Computed values

Within r2SCANh, triclinic Bi23GaGe2O40 in P1, No. 1 is found to have a formation energy per atom of -1.34 eV per atom.
monoclinic Ba3Pt2Zn2As4 (barium platinum zinc arsenide) in C2/m, No. 12 was studied in r²SCAN, where its formation energy per atom equals -0.91 eV per atom.
In(SH)S in Pmn21 was studied in r2SCAN+rVV10, where its formation energy per atom equals -0.49 eV per atom.
When Ag2O3 (Fdd2) is measured, the formation enthalpy is 33.9 kJ/mol (298 K). Within r²SCAN, orthorhombic Ag2O3 (silver oxide) in Fdd2, No. 43 is found to have a formation energy per atom of -0.05 eV per atom.
Within r²SCAN, monoclinic Sc5Se6 (scandium selenide) in C2/m, No. 12 is found to have a formation energy per atom of -1.92 eV per atom.
monoclinic Ba7Ir6O19 (barium iridium oxide) in C2/m, No. 12 was studied in r²SCAN, where its formation energy per atom equals -1.90 eV per atom.
Within r²SCAN, orthorhombic PuReB2 (plutonium rhenium boride) in Pnma, No. 62 is found to have a formation energy per atom of -0.44 eV per atom.
Within r2SCAN+U, triclinic Li4V5O10 (lithium vanadium oxide) in P1, No. 1 is found to have a formation energy per atom of -2.45 eV per atom.
monoclinic La15YMo8O48 (lanthanum yttrium molybdenum oxide) in Cm, No. 8 was studied in HSE06, where its formation energy per atom equals -2.94 eV per atom.
Within r2SCAN+U, triclinic Sr12HgCo5Si12O42 in P1, No. 1 is found to have a formation energy per atom of -2.99 eV per atom.
Within HSE06, triclinic ZrTi2O6 (zirconium titanium oxide) in P1, No. 1 is found to have a formation energy per atom of -3.29 eV per atom.
Within r²SCAN, monoclinic SrLaMgRuO6 in Pc, No. 7 is found to have a formation energy per atom of -2.69 eV per atom.
Within HSE06, triclinic Ag16ScGa15Se24S8 in P1, No. 1 is found to have a formation energy per atom of -0.63 eV per atom.
orthorhombic Cs2GeTe4 in Pnma, No. 62 was studied in r²SCAN, where its formation energy per atom equals -0.72 eV per atom.
Within r²SCAN, tetragonal Ca3BN3 in P4/mmm, No. 123 is found to have a formation energy per atom of -1.28 eV per atom.
MnPd6Bi in Fm-3m was studied in r²SCAN, where its formation energy per atom equals -0.30 eV per atom.